Computed values

beta-Si3N4, N vacancy, N(6h) site, +1 charge state | PBEsol (remark: its small supercell probably lowers the symmetry; a lower structure may have been missed; this charge state may not be the stable one) | distance from the vacancy site to its 2 nearest Si neighbors 1.72 Å | distance of the 3rd closest silicon atom from the vacancy center 1.83 Å
second transition state for H3PO4-assisted hydrolysis of the Si–N bond in the silicon nitride cluster model Si(NH2)(OH)2-NHSiH3 in aqueous solution, 3 further explicit waters, etchant at 1 mol/L, associative path; at this point: H transfer | ωB97M-V/SMD//B3LYP-D4 | Si(central)–N(leaving) Wiberg index 0.71 | charge of the central Si in Knizia's intrinsic atomic orbital scheme 1.81 e | IAO charge on the leaving N -1.17 e
(101) face of alpha-cristobalite SiO2 carrying 4.9 hydroxyls per square nanometre as single silanols, C atom (in C9H23HfN2O; bonded to 2 H, N and C; one of 2 alike) of the adsorbed product of the step O-Hf(NEtMe)3* + iPrOH → O-Hf(NEtMe)2(OiPr)* + HNEtMe (earlier: Hf(NEtMe)4 binds at O-H and loses NEtMe as HNEtMe), at a coverage of 0.61/nm² | r²SCAN ΔSCF on r²SCAN+rVV10 geometries (remark: its lab check passed, but had no case like this; the product may have lower forms) | C 1s core ionization energy (relative to the vacuum level of the surface with no adsorbate, calibrated using one experimental peak) 290.57 eV
rutile TiO2, (001) film at +0.5% biaxial strain, space group I212121 | r²SCAN+rVV10 (remark: not checked against measurements; its symmetry isn't settled) | average distance from Ti to its bonded neighbors 1.957 Å | d_min of Ti bonds 1.928 Å | effective coordination number of Ti 6 | maximum displacement d_max of Ti from its ideal site 0.03 Å | maximum displacement d_max of O from its ideal site 0.00 Å
In-Ga-Zn oxide (amorphous, 5:1:3 metal atomic ratio), O atom (bonded to 2 In and 2 Zn; 3.04 Å from the defect) at an O vacancy (charge 0; the missing O was bonded to 2 In and 2 Zn; nearest metals Zn at 1.7 Å, Zn at 1.8 Å, In at 2.4 Å, In at 2.7 Å and Zn at 2.7 Å) | LAK on r²SCAN geometries (remark: such values missed their lab check; a learned potential made the glass) | ¹⁷O NMR quadrupolar coupling parameter C_Q -1.75 MHz
a Si dangling bond (backed by two N and one O) near the interface of Si2N2O on Si(001), 3.5 Å into the amorphous Si2N2O from interface 1, total charge 0, reaction: Si• + HCl → Si-Cl + H | r²SCAN + transition-state theory with a kT/h prefactor (remark: one path at one site in one model; an end point may not be fully relaxed; more than one step, with one saddle converged; the products have a lower arrangement; not checked against measurements) | log10 of the backward rate constant in s⁻¹, including ZPE correction, at 125 °C 10.8 | log10 of the backward rate constant in s⁻¹, including ZPE correction, at 400 °C 11.9
H-covered Si(001)-2×1, reaction H* + H* → H2(g) (recombinative desorption) at facing atoms of two dimer rows (Si-H and Ge-H), slab model with a 2.36 nm² lateral cell | HSE06-D3(BJ)//r²SCAN+rVV10 with a ωB97M-V cluster correction (remark: r2SCAN+rVV10 missed its lab check on barriers; the path was followed in a higher electronic state) | activation energy Ea 2.98 eV
reorganized amorphous Ta2O5 surface with OH termination after HF adsorption to a coverage of 1.6 nm⁻², periodic surface cell, 1.27 nm² in area | r²SCAN+rVV10 (remark: one patch of a glass that a learned potential made) | broken back-bond count per simulation cell 0.0